Calculated properties

With HSE06 (partly with r²SCAN force constants) + T-matrix and Boltzmann transport, we obtain for Br substituting for O (Br_O) in MgO (defect charge +1, carrier-phonon scattering not included) (remark: the same calculation in r2SCAN missed its lab check on dopants that give free carriers; the defect's scattering is probably a little low) a concentration of defects at which the phonon thermal conductivity at 300 K falls by 10% of 2e+19 per cm³ and a concentration of defects at which the phonon thermal conductivity at 300 K falls by 50% of 3.4e+20 per cm³.
With ωB97M-V with measured sublimation enthalpies and rev-vdW-DF2's formation energy of the solid, we obtain for the reaction WOCl4(g) + 4 SiH3N(CH3)2(g) → WSi2(s) + 3 CH3NCH2(g) + 2 SiCl2(g) + HCN(g) + CO(g) + 10 H2(g) (remark: this method missed its lab check) an enthalpy change of the reaction at 298 K of 6.32 eV.
Calculations on O-site vacancy in the amorphous phase of In2O3 (180-atom model no. 5) with DFT-HSE06 (remark: a learned potential made the glass; not checked against measurements; the RPA puts such levels lower in energy) yield a +2/0 transition level depth below the conduction band edge, from the global-minimum site of each charge state of -0.75 eV.
With HSE06 on r²SCAN geometries, we obtain for a Zn atom (bonded to 4 O at 1.91 to 2.10 Å) in amorphous In-Zn oxide (In:Zn = 1:1) (defect-free, quenched sample 2) (remark: such values missed their lab check; a learned potential made the glass) a C_Q(⁶⁷Zn) of -22.7 MHz.
Calculations on the elementary step H2* + O* ⟶ OH* + H* on O-precovered Ru(0001) at 7.9 O per nm² (A = 1.02 nm²) with RPBE//rev-vdW-DF2 yield an energy barrier measured from the isolated adsorbed reactants of 0.76 eV, a reverse activation barrier from the separately adsorbed products of 0.93 eV and a TS energy shift, covered minus clean surface, gas-referenced of 0.75 eV.
With DFT-PBEsol, we obtain for randomly located aluminum vacancy defects (V_Al) in Mo3Al (#223) (3.1 defects per 100 lattice sites, i.e. 12% of the Al sublattice) a root mean square deviation (RMSD) of atomic positions from the lattice sites of 0.04 Å and a largest principal strain against the perfect crystal at equal volume (in any cell, uncertain by up to 2 points) of 0.1 %.
Calculations on the gas-phase dissociative ionization e⁻ + ReOF2 → ReF2⁺ + O + 2 e⁻ with PBE0-D3(BJ)//ωB97X-D3(BJ) (remark: not checked against measurements) yield a minimum energy thermochemically required for the reaction at 0 K of 15.68 eV.
Calculations on the reaction N-H* + Ru(EtCp)(dmpd) → N-Ru(dmpd)* + EtCpH (Ru(EtCp)(dmpd) = (2,4-dimethylpentadienyl)(ethylcyclopentadienyl)ruthenium) at a full inhibitor layer of butanal (bound by butanal → C4H8O*; 0.9 per nm²) on amorphous Si3N4 with 4.3 NH2 and 4.3 NH per nm² (1.16 nm² cell) with rev-vdW-DF2//r²SCAN+rVV10 (remark: not checked against measurements; crowded by its periodic images; its edge-sharing tetrahedra may be unusually reactive; one patch of a glass that a learned potential made; the slab has a lower form) yield an E_TS − E_IS, with the adsorbed state as initial state (IS) of 2.10 eV.
With transition-state theory on HSE06-D3(BJ)//r²SCAN+rVV10, we obtain for the etch step (*Si)SiHCl2 + H2O(g) → *SiH + SiHCl2(OH)(g) (H2O breaking the last Si-Si back bond) on Si(111) with a single hydrogen atom chemisorbed on each first-layer silicon atom (in-plane cell area of 1.15 nm²) (remark: r2SCAN+rVV10 missed its lab check on barriers) a log10 of the reaction rate per free site in s⁻¹ from the gas phase at 1 Torr and 25 °C of -20.1, a log10 of the reaction rate per free site in s⁻¹ from the gas phase at 1 Torr and 250 °C of -10.5, a log10 of the reaction rate per free site in s⁻¹ from the gas phase at 1 Torr and 600 °C of -5.2, a decadic logarithm of the barrier-crossing rate constant in s⁻¹ from the adsorbed state at 25 °C of -14.4 and a decadic logarithm of the barrier-crossing rate constant in s⁻¹ from the adsorbed state at 250 °C of -3.8.
Calculations on Zr substituting for Al (Zr_Al) in sapphire (Al2O3) (most stable configuration of each charge state) with DFT-r2SCAN (remark: not checked against measurements) yield a ΔV_rel (q = +1, E_F = E_V) of 10.6 Å3, a relaxation volume ΔV_rel of the +1 charge state, Fermi energy at the conduction band edge of 18.5 Å3, a dE_f/dε_∥ ((001) biaxial strain, tension positive, charge state +1, E_F = E_VBM) of -229 meV/% and a strain derivative of the defect formation energy under uniaxial tension along [100], charge state +1, Fermi level at the VBM of -81 meV/%.
Calculations on the Langmuir–Hinshelwood step cyclo[C(CH)CHCHCHCH](a) + O(a) → cyclo[C(C)CHCHCHCH](a) + OH(a) over Rh(211) with rev-vdW-DF2 (remark: not checked against measurements) yield a reaction energy at infinite separation of the adsorbed species of -0.53 eV.
Calculations on an extra Ga atom in amorphous silicon oxycarbide with 9% C and no H (charge +1, mean over cells) with DD-PBE0 on r²SCAN geometries (remark: not checked against measurements; the glass is a bond-switching model) yield an energy barrier to migrate 10 Å from the most stable site of 0.47 eV.
With r²SCAN ΔSCF on HSE06 geometries, we obtain for a Si atom (bonded to 3 O at 1.62 to 1.63 Å and 1 Si at 2.31 Å; 1.5 Å from the defect's centre; 1.0 Å into the amorphous SiO2 from the interface) at an O vacancy (charge 0; 1.7 Å into the amorphous SiO2 from the interface) in a stack of all-amorphous Al2O3-on-SiO2 stack (remark: atoms' shifts narrowly missed their lab check; one small model of the interface; the frozen core made Si's shifts 12% too large in test molecules) a Si 2p core-level shift with respect to the mean binding energy in the interior of a-SiO2 without the defect of -1.24 eV.
Calculations on the Al self-interstitial (Al_i) in Al2Ti (#65) (Al-Al dumbbell centred on Al site, approx. ⟨001⟩ orientation, setting with a shorter than b) with r²SCAN + dilute-defect thermodynamics with r²SCAN vibrations (remark: not checked against measurements; uses lower magnetic states in which it wasn't relaxed) yield a lg c_d at thermal equilibrium, 400 °C, stoichiometric material, c_d per lattice site of -27.8, a log10 of the equilibrium defect concentration per lattice site at 400 °C with 0.2 at.% excess Al of -25.9 and a log10 of the equilibrium defect concentration per lattice site at 400 °C with 0.2 at.% excess Ti of -29.8.
With DFT-r2SCAN, we obtain for an O atom (bonded to 2 In, 1 Ga and 1 Zn; to 2 Ga and 1 Zn without the defect; 3.14 Å from the defect) at an O vacancy (charge +2; the missing O was bonded to 2 In and 2 Ga; nearest metals In at 2.2 Å, Ga at 2.2 Å, Ga at 2.3 Å, In at 2.4 Å and In at 3.0 Å) in non-crystalline In–Ga–Zn oxide with [In]:[Ga]:[Zn] = 3:2:1 (remark: not checked against measurements; a learned potential made the glass; includes a lasting rearrangement of the glass; without the cell's charged background, about 0.2 eV higher per unit of positive charge; with the core hole its sign may differ) an initial-state chemical shift of the O 1s binding energy from its mean in the defect-free film of 0.22 eV and an initial-state contribution to the O 1s binding energy shift, referenced to the same atom with no defect present of 0.60 eV.
With transition-state theory on r²SCAN+rVV10, we obtain for the reaction O-H* + Ru(EtCp)2 → O-Ru(EtCp)* + EtCpH (Ru(EtCp)2 = bis(ethylcyclopentadienyl)ruthenium) at a full inhibitor layer of trimethoxy(propyl)silane (bound by Si(nPr)(OMe)3 + H* → SiC5H13O2* + CH4O; 1.6 per nm²), less one molecule per cell, on non-crystalline Ta2O5 with 4.7 surface OH groups per square nanometer (A = 1.27 nm², P = 10 Pa) (remark: not checked against measurements; one patch of a glass that a learned potential made; the slab has a lower form; with estimated vibrations) an E_a for desorption of the gaseous product (Arrhenius, 250 °C) of 1.91 eV, a log10 of the product desorption prefactor in s⁻¹ (250 °C) of 19.6 and a log10(k_des/s⁻¹) of the gaseous product at 250 °C of 1.3.
With DFT-r2SCAN, we obtain for an As dangling bond (backed by one Al, one Ga and one In) near the interface of Al2O3 on As-terminated In0.5Ga0.5As(001) (1.1 Å into the In0.5Ga0.5As from interface 1, the upper As-terminated (001) face of In0.5Ga0.5As against Al2O3, total charge -1, reaction: As-H + H in a bond of the channel → bare As + H2) (remark: one path at one site in one model; the bonds that change differ from those named; the H2 is bound to the site; not checked against measurements) an E_TS − E_IS of 1.22 eV.
With DFT-HSE06, we obtain for substitutional Re on the B site (Re_B) in freestanding monolayer h-BN (remark: such sites, shapes and spins missed their lab check) a M_tot (spin only, q = +1) of 3 Bohr magnetons, a minimum Re–N distance for defect charge +1 of 1.86 Å, a Bader (QTAIM) charge of the Re atom, q = +1 of 1.70 e, a M_tot (spin only, q = 0) of 2 Bohr magnetons, a minimum Re–N distance for defect charge 0 of 1.89 Å and a Bader (QTAIM) charge of the Re atom, q = 0 of 1.33 e.
With DFT-PBEsol, we obtain for Gd-doped polar orthorhombic Hf0.5Zr0.5O2 (Pca2₁) with Gd on 6.25% of cation sites and charge-compensating vacancies on 1.56% of O sites ((111) film, biaxial strain ε = -2%, one quasi-random cation arrangement in a Hf15Zr15Gd2O63 cell) (remark: not checked against measurements) a mean static dielectric constant at fixed strain of 23.6, a through-thickness static dielectric constant at fixed strain of 24.4, an average ion-clamped dielectric constant ε_∞ of 5.27, a clamped static relative permittivity along a (long axis) of 20.3, a constant-strain static dielectric constant, b-axis component of 24.8 and a polar-axis (c) static dielectric constant, strain-clamped of 25.6.
With r²SCAN+rVV10 on r²SCAN geometries, we obtain for an extra Ru atom in amorphous In2O3 (charge +4, Fermi level at mid-gap, mean over cells' lowest sites) (remark: not checked against measurements; a learned potential made the glass; charge or spin leaves the guest in some cells; an electronic state is unsure) a formation energy in the Ru-rich limit (bulk Ru reference) of -2.22 eV and a solution energy relative to a free Ru atom of -8.89 eV.
With ωB97M-V/SMD//B3LYP-D4 with 12 explicit outer waters, we obtain for the aqueous-phase ligand exchange [Cd(H2O)7]²⁺ + C3H2O4²⁻ → [Cd(C3H2O4)(H2O)6] + H2O (ligand, in any protonation state: malonate) (remark: this method missed its lab check; the method's mean absolute error on like measurements is 1.8 log units) a log K for binding at 25 °C of 1.8 and a standard Gibbs free energy of reaction at 25 °C of -10.0 kJ mol⁻¹.
With B2GP-PLYP-D3(BJ)//ωB97X-D3(BJ), we obtain for the gas-phase dissociative electron attachment e⁻ + B(NH2)3 → B(NH2)2 + NH2⁻ (remark: not checked against measurements) a minimum energy thermochemically required for the reaction at 0 K of 4.64 eV.
Calculations on ion-pair production in the gas phase (e + YCl2Br → YClBr⁺ + Cl⁻ + e) with B2GP-PLYP-D3(BJ)//ωB97X-D3(BJ) (remark: not checked against measurements) yield a minimum energy thermochemically required for the reaction at 0 K of 8.31 eV.
Calculations on an O atom (neighbours Ga at 1.86 Å (which has 5 O), Zn at 1.96 Å (4 O), In at 2.29 Å (5 O); H at 2.18 Å; 2.18 Å from the defect) at interstitial H (charge 0; as H on metal; nearest metals Zn at 1.9 Å, Ga at 2.7 Å, Ga at 3.0 Å, Ga at 3.2 Å and Zn at 3.4 Å) in non-crystalline In–Ga–Zn oxide with [In]:[Ga]:[Zn] = 1:2:1 with DFT-r2SCAN (remark: a learned potential made the glass; the structure isn't a minimum in HSE06; this form is never the stable one in HSE06) yield a ¹⁷O isotropic hyperfine coupling constant of -69.0 MHz, a principal ¹⁷O HFCC (smallest in magnitude) of -42.0 MHz, an intermediate-magnitude principal value of the ¹⁷O hyperfine tensor of -43.0 MHz and a ¹⁷O hyperfine principal value (largest in magnitude) of -123 MHz.